Calculated properties

We ran PBEsol+SOC on LiCuRuBr₆ (R3) (remark: doubtful: it includes the strain energy of another functional's geometry) and found that its energy of mixing from Li2RuBr6 and Cu2RuBr6 in the R-3 structure is -14.60 meV/atom.